Computed values

| Crystal | Space group | Method | Remark | Magnetic moment per atom [μB per atom] |
|---|---|---|---|---|
| tetragonal F2LiO2V2 | I41md, #109 | r2SCAN+U | - | 0.0 |
| orthorhombic CaTe5Ti2 | Cmcm, #63 | r²SCAN | - | 0.0 |
| triclinic Al2Co2Si3 | P-1, #2 | r²SCAN | - | 0.0 |
| monoclinic PtTe4Ti2 | Cm, #8 | r2SCAN+rVV10 | - | 0.0 |
| monoclinic CoHf2Se6 | C2/m, #12 | r2SCAN+rVV10 | - | 0.0 |
| tetragonal Co2Ga3 | P-4c2, #116 | r²SCAN | - | 0.0 |
| triclinic BaCoInO4 | P-1, #2 | r2SCAN+U | - | 0.0 |
| monoclinic P3Sc2Y2Zr | P21/m, #11 | r²SCAN | the magnetic order is undecided | 0.1 |
| Fe2Pd3Si | P4/mmm | r²SCAN | - | 1.1 |
| monoclinic O6TiW2 | P21, #4 | r2SCAN+U | - | 0.2 |
| NdZr3Ta2 | Pmm2 | r²SCAN | 4f moments left out | 0.0 |
| AgAlTi2O6 | Pbam | r²SCAN | - | 0.0 |
| orthorhombic CaCuGe3 | Cmmm, #65 | r²SCAN | - | 0.0 |
| rhombohedral GaPdS3 | R-3m, #166 | r2SCAN+rVV10 | - | 0.0 |
| VCoB4 | P2/m | r²SCAN | - | 0.0 |
| orthorhombic MgSi5 | Cmcm, #63 | r²SCAN | - | 0.0 |
| monoclinic Nb5Si2 | C2/c, #15 | r²SCAN | - | 0.0 |
| VTlH | Pmmn | r²SCAN | - | 0.0 |
| tetragonal CuO | P42/mmc, #131 | r2SCAN+rVV10 | - | 0.0 |
| monoclinic O6PtSi2 | C2, #5 | r²SCAN | - | 0.0 |
| Mg2Si2Te3 | R-3m | optB86b-vdW | - | 0.0 |
| Ba3ScInN4 | C2/c | r²SCAN | - | 0.0 |
| trigonal NiO5Pd2 | P-3, #147 | r2SCAN+U | the magnetic order is undecided | 0.0 |
| orthorhombic In2N3Sc | Pnma, #62 | r²SCAN | - | 0.0 |